Simulation summary

Calculations on the aqueous conversion of [Co(C2H7NO)(OH)(H2O)3]⁺ (octahedral, quartet, ligand bound by 1 alcohol OH and 1 amine N, protonated at coordinated alcohol O) to [Co(C2H7NO)(OH)(H2O)2]⁺ (trigonal bipyramidal, quartet, ligand bound by 1 alcohol OH and 1 amine N, protonated at coordinated alcohol O) (balanced by liquid water; ligand, in any protonation state: ethanolamine) with ωB97M-V/SMD//B3LYP-D4 with no outer waters (remark: not checked against measurements) yield a standard Gibbs energy change (ΔG°, 25 °C) of 1.8 kJ mol⁻¹.